DFT results

We ran HSE06 on K$_2$LuInO$_4$ in P2/m and found that its theoretical bandgap energy is 4.14 eV.

When Pb$_2$ZnS$_3$ in Immm is calculated with HISS, the theoretical bandgap energy is 0.81 eV.

When TiMoGeSi3 in C2 is calculated with HSE06, the theoretical bandgap energy is 0.00 eV.

When Ag2Bi2S3Se in C2 (on the lattice of Ag2Tl2S3Se) is calculated with TPSSh, the theoretical bandgap energy is 0.96 eV.

We ran optPBE-vdW on MnCo2AuN in P4/mmm and found that its theoretical bandgap energy is 0.00 eV.

When KCuO in I4/mmm (biaxially strained by +3% in the (001) plane) is calculated with DD-r2SCANH, the theoretical bandgap energy is 3.93 eV.

When Ge6SSeTe4 in P3m1 (-2% biaxial strain in the (0001) plane) is calculated with HSE06, the theoretical bandgap energy is 0.29 eV.

When CsBi$_2$F$_7$ in Cmmm (P = 2.5 GPa) is calculated with LDA, the theoretical bandgap energy is 3.63 eV.

When Zn$_2$Sn$_2$P$_3$As in C2 is calculated with r2SCAN, the theoretical bandgap energy is 0.99 eV.

When HgGa$_4$Bi$_4$Se in R3m is calculated with PBEsol, the theoretical bandgap energy is 0.00 eV.

We ran vdW-DF2 on Cu5Ge in Cmmm (on the lattice of Cu5Si) and found that its theoretical bandgap energy is 0.00 eV.

We ran PBEsol+SOC on La$_{10}$CuAu in I4/mmm and found that its theoretical bandgap energy is 0.00 eV.

We ran r2SCANh on TeSe2 in C2/m and found that its theoretical bandgap energy is 0.79 eV.

We ran r2SCAN0 on ordered Mg$_{0.5}$Cd$_{0.5}$Te in R3m and found that its theoretical bandgap energy is 3.12 eV.

When CdTa$_3$B$_8$ in P6/mmm is calculated with r2SCAN (remark: doubtful: it relaxed to a cell whose proportions differ from the given one's by over 8%), the theoretical bandgap energy is 0.00 eV.

When delafossite InCuO$_2$ in R$\bar{3}$m is calculated with HSE06, the theoretical bandgap energy is 1.68 eV.

We ran HISS on CaCu$_4$P$_2$ in R$\bar{3}$m (biaxially strained by +0.5% in the (0001) plane) and found that its theoretical bandgap energy is 0.00 eV.

We ran LDA+SOC on Li2TlPO4 in I-42m (-1% uniaxial strain along [100]) and found that its theoretical bandgap energy is 3.01 eV.

When Hf$_3$Sn in P6$_3$/mmc is calculated with vdW-DF3-opt1, the theoretical bandgap energy is 0.00 eV.

When YScN$_2$ in Cmmm is calculated with HSEsol+SOC, the theoretical bandgap energy is 0.91 eV.

When MgPb$_4$Te$_4$Se in C2/m is calculated with r2SCAN, the theoretical bandgap energy is 1.09 eV.

When CuSi$_2$P$_3$ in Imm2 is calculated with HSE06, the theoretical bandgap energy is 0.31 eV.

We ran PBEsol+SOC on CaMn2P2 in P21/m (remark: doubtful) and found that its theoretical bandgap energy is 0.00 eV.

We ran HSE06 on ordered Sc$_{0.5}$Al$_{0.5}$N in R3m and found that its theoretical bandgap energy is 3.94 eV.

When HfAuAl in F$\bar{4}$3m is calculated with HSE06, the theoretical bandgap energy is 0.96 eV.

We ran OFR2 on AlGa3TiO8 in Cm (at 15 GPa) and found that its theoretical bandgap energy is 2.94 eV.

We ran MS2 on W$_2$Ir$_3$Zn in P4/mmm and found that its theoretical bandgap energy is 0.00 eV.

In the lab, unstrained TiO2 (anatase, I41/amd) shows a band gap of 3.2 eV (bulk). When anatase (titanium dioxide) (under +1.5% shear between [001] and [100]) is calculated with MGGAC, the theoretical bandgap energy is 2.82 eV.

When ordered PbSe$_{0.25}$Te$_{0.75}$ in R$\bar{3}$m is calculated with LC-ωPBE, the theoretical bandgap energy is 4.76 eV.

We ran HSE06+D3(BJ) on ZrSe$_2$I$_2$ in C2/m ((001) plane strained biaxially by +2%, remaining dimensions unchanged) and found that its theoretical bandgap energy is 1.80 eV.

When Sc2Te2Se in Cc is calculated with revTPSS, the theoretical bandgap energy is 0.50 eV.

When In$_2$GaAl$_2$P$_5$ in I$\bar{4}$m2 is calculated with HSE06, the theoretical bandgap energy is 2.25 eV.